| Crystal | Space group | System | Theory | Result |
|---|---|---|---|---|
| In2S2Se | I4_1md | - | r2SCAN | volume per atom 31.2 Å^3/atom |
| CaRuO4 | I4_1/a | (001) plane strained biaxially by +0.5% | HSE06 | out-of-plane strain normal to (001) -0.412 % |
| Hg6Se4TeS | Cm | - | PBEsol | heat of formation -0.19 eV/atom |
| ScCuSnS3 | Cmc2_1 | - | SevenNet-0+D3(BJ) (machine-learned potential) | heat of formation -1.12 eV/atom |
| Ba2CaTe3 | P-3m1 | - | PBEsol | heat of formation -1.73 eV/atom |
| MnOs2Al3 | Cmmm | - | HISS | volume per atom 13.7 Å^3/atom |
| Pb4S2SeTe | I-4m2 | - | HSE06 | volume per atom 29.4 Å^3/atom |
| Y3InAg2 | P-3m1 | - | LDA | DOS within ~0.4 eV of EF 0.877 states/eV per atom; mixing energy relative to YAg and YIn in the Pm-3m structure -4.618 meV atom⁻¹; maximum phonon frequency at Γ (simulation cell) 180.8 cm^-1 |